DFT results

[HSE06 hybrid DFT] orthorhombic Al4AuPdY2 in Amm2, neutral Y vacancy (next to 10 Al, 2 Au, 3 Pd and 2 Y), 32 atoms per supercell: DOS within ~0.4 eV of EF = 0.311 states/eV per atom
[DFT-LDA] monoclinic Nb2S2Te in Cm: DOS within ~0.4 eV of EF = 0.387 states/eV per atom
[HSEsol] Hf2VC3 in P-3m1, Ge substituting for C (next to 3 Hf and 3 V), 1 in 12: DOS within ~0.4 eV of EF = 0.236 states/eV per atom
[rev-vdW-DF2] C15 NbCo2 in Fd-3m, Be substituting for Co, 1 in 16: DOS within ~0.4 eV of EF = 1.451 states/eV per atom
[DFT (PBEsol)] monoclinic SiY in P2_1/m: DOS within ~0.4 eV of EF = 0.541 states/eV per atom, shear modulus (VRH average) = 69.75 GPa, modulus of elasticity (Hill average) = 168.5 GPa, VRH Poisson's ratio = 0.208, longitudinal wave velocity of the polycrystalline aggregate = 6.403 km/s, transverse elastic wave velocity in the polycrystal = 3.889 km/s
[DFT-LDA] cubic O2Ru in Pa-3, Cu at the Ru position, 1/8 substitution: DOS within ~0.4 eV of EF = 0.588 states/eV per atom
[HSE06 hybrid DFT] tetragonal InPtRh2 in P4/mmm: DOS within ~0.4 eV of EF = 0.541 states/eV per atom
[vdW-DF3-opt1] tetragonal CoGa4La2Ru3 in P-4m2, neutral Ru vacancy (site 1 of 3), 30 atoms per supercell: DOS within ~0.4 eV of EF = 0.750 states/eV per atom
[DFT (PBEsol)] monoclinic Hf2Ni2Ti in C2/m: DOS within ~0.4 eV of EF = 1.049 states/eV per atom
[r²SCAN+rVV10] tetragonal AsMnPd5 in P4/mmm, neutral Mn self-interstitial, 28 atoms per supercell: DOS within ~0.4 eV of EF = 0.272 states/eV per atom, spin polarization near the Fermi level = 29.57 %, total spin magnetic moment of the cell = 23.72 Bohr magnetons, largest local spin magnetic moment μ_spin = 4.348 Bohr magnetons
[DFT (PBEsol)] tetragonal Al5Ni3Pt2 in P4/mmm, neutral Ni vacancy (14-fold site), 40 atoms per supercell: DOS within ~0.4 eV of EF = 0.394 states/eV per atom
[MS-B86bl] tetragonal Ga6Sr in P4/mmm, Hg at the Ga position (3-fold site), 1/24 substitution: DOS within ~0.4 eV of EF = 0.299 states/eV per atom